Simulation summary

* aqueous cleavage of the Si-O bond of Si(OH)3-OSO2OH (a cluster model of SiO2 in sulfuric acid) by OH⁻, microsolvated by 3 extra waters, 1 mol/L etchant, associative route: ωB97M-V/SMD//B3LYP-D4 (remark: this method missed its lab check) complexation free energy at 25 °C (reactant complex minus separated reactants) -138.0 kJ mol⁻¹, free energy of the Si–O bond-forming transition state TS1 relative to the isolated reactants at 25 °C -101.7 kJ mol⁻¹, free energy ΔG of the reaction intermediate referenced to infinitely separated reactants (adduct, 25 °C) -111.0 kJ mol⁻¹, Gibbs free energy of TS2 (Si–O bond cleavage with 2 H transfers) relative to the separated reactants at 25 °C -98.2 kJ mol⁻¹, ΔG of the product complex vs. separated reactants (25 °C) -145.2 kJ mol⁻¹